| crystal | case | functional | remark | average ECN of Ge | average nearest-neighbor bond length of Ge [Å] | mean Bader charge qB of germanium [e] | mean bond-vector change far from the dopant atoms [Å] |
|---|---|---|---|---|---|---|---|
| unsupported (001) nanosheet comprising 6 cationic layers of m-Hf₀.₅Zr₀.₅O₂ (P21/c) | Hf and Zr in alternate planes, 2×1 cell, bare, doped with 1 Ge for Hf per 53 Å² cell, dopants in the outermost cation layer at the face with the lower vacuum level before doping | r2SCAN+rVV10 | not checked against measurements; includes a lasting rearrangement of the host | 3.9 | 1.774 | 2.38 | 0.02 |